Formula  Symmetry  System  Functional  Remark  Result
Sc₂BiSbO₈  Cmmm  -  BLYP  -  V/N 13.5 Å³/atom
YAu₂Ge₂  I4/mmm  at 3 GPa  HSEsol  -  V/N 18.7 Å³/atom
La₃Bi₆SbAs₂  C2/m  +0.5% biaxial strain in the (010) plane  MVS  -  calculated bandgap energy 0.00 eV
LiYSe₂  I4₁/amd  -  DFT-HSE06  without LO-TO splitting  highest optical phonon frequency at Γ 194 cm-1